First-principles data

- hydroxylated anatase TiO₂ (001) facet with 4.7 singly coordinated OH groups per nm², C atom (in C6H18N3Ti; bonded to 3 H and N; one of 6 alike) of the adsorbed product of the step O-H* + Ti(NMe2)4 → O-Ti(NMe2)3* + HNMe2, adsorbed at an areal density of 0.78/nm²: r²SCAN+rVV10 (remark: the real surface's full reconstruction is left out; the product may have lower forms) r(C-H) 1.10 Å, r(C-N) 1.45 Å, vertical offset Δz from the highest non-H atom of the pre-adsorption surface 2.5 Å
- gaseous trimethoxyborane (B(OMe)3), C atom (bonded to 3 H and O; one of 3 alike), gas phase, single molecule: r²SCAN+rVV10 r(C-H) 1.09 Å, r(C-O) 1.42 Å
- clean (110)-oriented RuAl surface, C atom (bonded to H and 2 C, and to Ru of the surface) of intact adsorbed NiCp2, adsorbed at an areal density of 1.00/nm²: r²SCAN+rVV10 (remark: partly dissociated, with a bond stretched by over 18%) r(C-H) 1.09 Å, bonded C–C distance 1.46 Å, r(C_ads–Ru_surf) 2.26 Å, vertical offset Δz from the highest non-H atom of the pre-adsorption surface 2.3 Å
- clean α-Al₂O₃(0001) surface, C atom (bonded to H, 2 C and Ru; one of 8 alike) of intact adsorbed Ru(EtCp)2, adsorbed at an areal density of 0.73/nm²: r²SCAN+rVV10 r(C-H) 1.08 Å, shortest C–C bond 1.42 Å, longest C-C bond distance 1.43 Å, r(C-Ru) 2.20 Å, vertical offset Δz from the highest non-H atom of the pre-adsorption surface 3.3 Å
- clean (110)-oriented NiAl surface, C atom (bonded to 3 H and C) of intact adsorbed EtOH, adsorbed at an areal density of 1.08/nm²: r²SCAN+rVV10 r(C-H) 1.09 Å, bonded C–C distance 1.51 Å, vertical offset Δz from the highest non-H atom of the pre-adsorption surface 3.6 Å
- bare (1̄11) surface of monoclinic ZrO₂, C atom (bonded to H, N and C; one of 2 alike) of intact adsorbed pyridine, adsorbed at an areal density of 0.75/nm²: r²SCAN+rVV10 r(C-H) 1.09 Å, r(C-N) 1.34 Å, bonded C–C distance 1.39 Å, vertical offset Δz from the highest non-H atom of the pre-adsorption surface 1.7 Å
- α-cristobalite SiO2(101) with 4.9 single silanols per nm², C atom (in C13H17Hf; bonded to 3 H and C; one of 2 alike) of the adsorbed product of the step O-H* + Hf(MeCp)2Me(OMe) → O-Hf(MeCp)2Me* + MeOH, coverage 0.61 per nm²: r²SCAN+rVV10 (remark: the product may have lower forms) r(C-H) 1.09 Å, bonded C–C distance 1.49 Å, vertical offset Δz from the highest non-H atom of the pre-adsorption surface 1.1 Å
- pristine (010) facet of Pnma NiSi (smallest lattice constant b), C atom (bonded to 3 H and O) of intact adsorbed MeOH, adsorbed at an areal density of 0.89/nm²: r²SCAN+rVV10 (remark: the thin slab distorts; the surface is metastable, as it has a lower form) r(C-H) 1.09 Å, r(C-O) 1.46 Å, vertical offset Δz from the highest non-H atom of the pre-adsorption surface 2.7 Å
- clean (100) facet of the cubic polymorph of TaN (distorted structure), C atom (bonded to H, 2 C and Hf; one of 5 alike) of intact adsorbed HfCp(NMe2)3, adsorbed at an areal density of 0.65/nm²: r²SCAN+rVV10 (remark: the thin slab distorts; the surface is metastable, as it has a lower form; a bond of the surface opens) r(C-H) 1.08 Å, shortest C–C bond 1.40 Å, longest C-C bond distance 1.41 Å, r(C-Hf) 2.70 Å, vertical offset Δz from the highest non-H atom of the pre-adsorption surface 4.6 Å
- β-Si3N4(0001) with 6.0 NH2 and 6.0 NH per nm², C atom (bonded to 3 H and In; one of 3 alike) of intact adsorbed InMe3, coverage 0.67 per nm²: r²SCAN+rVV10 r(C-H) 1.09 Å, r(C-In) 2.19 Å, vertical offset Δz from the highest non-H atom of the pre-adsorption surface 2.5 Å
- CoSi₂(111) (bare, Si-Co-Si termination), C atom (bonded to H and 2 C, and to Si of the surface; one of 2 alike) of intact adsorbed CpH, adsorbed at an areal density of 0.91/nm²: r²SCAN+rVV10 r(C-H) 1.09 Å, shortest C–C bond 1.50 Å, longest C-C bond distance 1.55 Å, r(C_ads–Si_surf) 1.94 Å, vertical offset Δz from the highest non-H atom of the pre-adsorption surface 1.9 Å
- bare Ru(0001), C atom (bonded to 3 H and C) of intact adsorbed EtCOOH, coverage 0.99 per nm²: r²SCAN+rVV10 r(C-H) 1.09 Å, bonded C–C distance 1.52 Å, vertical offset Δz from the highest non-H atom of the pre-adsorption surface 4.5 Å
- (2×2) phase of fcc-site O on Ir(111) at 1/4 ML coverage, C atom (in C6H15O3Si; bonded to 3 H and C; 5.3 Å above the adsorbate-free surface's top heavy atom; one of 2 alike) of reacted Si(OEt)4 (split into C6H15O3Si (on Ir and O) and C2H5O (on Ir)), adsorbed at an areal density of 0.98/nm²: r²SCAN+rVV10 (remark: other products may be lower) r(C-H) 1.09 Å, bonded C–C distance 1.51 Å
- clean (100)-oriented TiN surface, C atom (bonded to 3 H and S) of intact adsorbed MeSH, adsorbed at an areal density of 0.86/nm²: r²SCAN+rVV10 r(C-H) 1.09 Å, r(C-S) 1.81 Å, vertical offset Δz from the highest non-H atom of the pre-adsorption surface 3.1 Å
- Mo(110), with half a layer of O in threefold hollows (2×1), C atom (in C2H5O; bonded to 2 H, O and C) of reacted SiMe3(OEt) (split into C3H9Si (on O) and C2H5O (on Mo)), coverage 0.89 per nm²: r²SCAN+rVV10 (remark: other products may be lower) r(C-H) 1.09 Å, r(C-O) 1.45 Å, bonded C–C distance 1.51 Å, vertical offset Δz from the highest non-H atom of the pre-adsorption surface 1.7 Å
- amorphous InGaZnO₄ bearing 6.9 OH groups per square nanometer, C atom (bonded to 3 H and C) of intact adsorbed EtOH, adsorbed at an areal density of 0.86/nm²: r²SCAN+rVV10 (remark: one small patch, and a learned potential made the glass; the surface is metastable, as it has a lower form) r(C-H) 1.09 Å, bonded C–C distance 1.51 Å, vertical offset Δz from the highest non-H atom of the pre-adsorption surface 0.5 Å
- hydroxylated (1̄11) surface of monoclinic HfO₂ with 2.3 terminal and 2.3 bridging OH groups per nm², C atom (in C9H21O3Ti; bonded to 3 H and C; one of 6 alike) of the adsorbed product of the step O-H* + Ti(OiPr)4 → O-Ti(OiPr)3* + iPrOH, adsorbed at an areal density of 0.76/nm²: r²SCAN+rVV10 (remark: the product may have lower forms) r(C-H) 1.09 Å, bonded C–C distance 1.51 Å, vertical offset Δz from the highest non-H atom of the pre-adsorption surface 2.0 Å
- gaseous 1-methylcyclopentadiene (MeCpH), C atom (bonded to H and 2 C; C-C 1.35 to 1.50 Å), gas phase, single molecule: r²SCAN+rVV10 r(C-H) 1.08 Å
- gaseous tris(ethylcyclopentadienyl)yttrium (Y(EtCp)3), C atom (bonded to H, 2 C and Y; C-C 1.41 Å, C-Y 2.73 Å; one of 6 alike), gas phase, single molecule: r²SCAN+rVV10 r(C-H) 1.08 Å
- gaseous isopropoxodimethylaluminium dimer ([AlMe2(OiPr)]2), C atom (bonded to 3 H and C; one of 4 alike), isolated molecule: r²SCAN+rVV10 r(C-H) 1.09 Å, bonded C–C distance 1.52 Å
- pristine C54 TiSi₂(001), C atom (in C6H7; bonded to 3 H and C) of reacted Pt(MeCp)Me3 (split into C3H9Pt (on Si and Ti) and C6H7 (on Ti)), adsorbed at an areal density of 0.64/nm²: r²SCAN+rVV10 (remark: the thin slab distorts; the surface is metastable, as it has a lower form; other products may be lower) r(C-H) 1.09 Å, bonded C–C distance 1.49 Å, vertical offset Δz from the highest non-H atom of the pre-adsorption surface 3.1 Å
- clean (101̄0)-oriented AlN surface, C atom (bonded to 3 H and Si; C-Si 1.87 Å) of intact adsorbed SiMe2(NMe2)2, adsorbed at an areal density of 1.08/nm²: r²SCAN+rVV10 (remark: at best metastable, as a reacted form is lower) r(C-H) 1.09 Å, vertical offset Δz from the highest non-H atom of the pre-adsorption surface 4.7 Å
- gaseous bis(diethylamino)silane (SiH2(NEt2)2), C atom (bonded to 3 H and C; one of 4 alike), gas phase, single molecule: r²SCAN+rVV10 r(C-H) 1.09 Å, bonded C–C distance 1.52 Å
- Si₀.₅Ge₀.₅(100)-(2×1) with the dangling bond of every dimer atom saturated by one H, C atom (in C3H7O2; bonded to 3 H and C) of reacted EtCOOH (turned into C3H7O2 (with H from the slab, on Si)), adsorbed at an areal density of 0.82/nm²: r²SCAN+rVV10 (remark: one random arrangement of the alloy; other products may be lower) r(C-H) 1.09 Å, bonded C–C distance 1.52 Å, vertical offset Δz from the highest non-H atom of the pre-adsorption surface 3.6 Å
- H-terminated Si(100)-(2×1) (one H per dimer atom), C atom (in C7H7O; bonded to 2 H, O and C) of reacted benzaldehyde (turned into C7H7O (with H from the slab, on Si)), adsorbed at an areal density of 0.85/nm²: r²SCAN+rVV10 (remark: other products may be lower) r(C-H) 1.10 Å, r(C-O) 1.42 Å, bonded C–C distance 1.50 Å, vertical offset Δz from the highest non-H atom of the pre-adsorption surface 2.1 Å
- gaseous 1,4-di-tert-butyl-1,4-diazabutadiene (tBu-dad), C atom (bonded to H, N and C; one of 2 alike), gas phase, single molecule: r²SCAN+rVV10 r(C-H) 1.10 Å, r(C-N) 1.27 Å, bonded C–C distance 1.46 Å
- gaseous hexane, C atom (bonded to 3 H and C; one of 2 alike), isolated molecule: r²SCAN+rVV10 r(C-H) 1.09 Å, bonded C–C distance 1.52 Å
- clean (0001) surface of cobalt, C atom (bonded to H and 2 C, and to Co of the surface; C-C 1.42 to 1.44 Å, C-surface Co 2.04 Å; one of 3 alike) of intact adsorbed aniline, adsorbed at an areal density of 1.19/nm²: r²SCAN+rVV10 r(C-H) 1.08 Å, vertical offset Δz from the highest non-H atom of the pre-adsorption surface 2.2 Å
- gaseous benzotriazole, C atom (bonded to H and 2 C; C-C 1.38 to 1.40 Å), isolated molecule: r²SCAN+rVV10 r(C-H) 1.08 Å